First-principles data

- H-covered Si(110) (one H on each first-layer Si) after incorporating 1.6 HF units per nm² of surface, recoil ejection of SiHF2 from the surface, whole SiHF$_{2}$ group kicked along the outward surface normal, 1 Si–Si bond to the surface, group's Si atom 0.91 Å below the topmost atom, 1.25 nm² cell, 0 K: r2SCAN meta-GGA (remark: Bader's method divides the host's own bonds unreliably) net Bader charge of the kicked silicon atom prior to recoil 2.10 e, mean Bader charge on the bonded Si neighbors before the kick 0.70 e